DFT results

compound & space group & method & result \\
\hline
In4N3As & Amm2 & PBE+SOC & mean density of states in a window of roughly ±0.2 eV centred on EF 0.118 states/eV per atom \\
AlB2-type YB2 & - & r²SCAN & mean density of states in a window of roughly ±0.2 eV centred on EF 0.285 states/eV per atom; average Fermi velocity 6.529 10⁵ m/s; G_VRH 157.7 GPa; polycrystalline Young's modulus (Hill) 360.0 GPa; elastic stiffness constant C11 370.2 GPa; elastic stiffness constant C12 48.84 GPa \\